DFT results

Task: estimate the DFT (PBEsol) result for Nb2SnC in Cmcm.
Answer: volume per atom 15.5 Å3/atom

Task: estimate the r2SCAN+SOC result for Co3GeY2 in R-3m.
Answer: electronic DOS in a window of about ±0.4 eV centered on the Fermi energy 1.044 states/eV per atom

Q: What does DFT-LDA give for the (001) surface of NbW in P4/nmm (6.5 Å film) (remark: doubtful: it includes the strain energy of another functional's geometry)?
A: The E_surf is 3.33 J/m2.

Task: estimate the optB86b-vdW result for the (001) surface plane of SSn in P4/nmm (5.7 Å film) (remark: doubtful: it includes the strain energy of another functional's geometry).
Answer: E_surf 0.23 J/m2

Q: What does SG4 give for CrV3 in P4/mmm?
A: The electronic DOS in a window of about ±0.2 eV centered on the Fermi energy is 1.462 states/eV per atom and the average Fermi velocity is 3.570 10⁵ m/s.

Q: What does DFT (r2SCAN) give for HfTiO4 in P-421m?
A: The a is 4.710 angstrom and the c is 6.175 angstrom.

Task: estimate the hybrid DFT (HSE06) result for the (11-20) surface plane of AuInSb in P3m1 (10.1 Å film).
Answer: electronic DOS in a window of about ±0.2 eV centered on the Fermi energy 0.428 states/eV per atom

Q: What does GAM give for a substitutional aluminum impurity at the arsenic site (Al_As) in AsBa4Se2 in Cmcm (25% Al)?
A: The electronic DOS in a window of about ±0.4 eV centered on the Fermi energy is 0.535 states/eV per atom.

Task: estimate the DFT (r2SCAN) result for Pb substituting for Y in YScAl2N4 in R3m (1 in 4).
Answer: substitutional energy 6.16 eV

Q: What does DFT (r2SCAN) give for a substitutional copper impurity at the nickel site (Cu_Ni) in Heusler NiRh2Sn (1 in 8)?
A: The max. atomic spin moment ms is 1.012 Bohr magnetons.

Task: estimate the HSEsol result for the (111) surface of Nb in Fd-3m (11.0 Å film).
Answer: electronic DOS in a window of about ±0.2 eV centered on the Fermi energy 0.555 states/eV per atom

Task: estimate the HSE06+D3(BJ) result for a two-dimensional (2D) nanosheet of SSe3SnTa in Pm (4 layers) (remark: doubtful).
Answer: vacuum work function 5.24 eV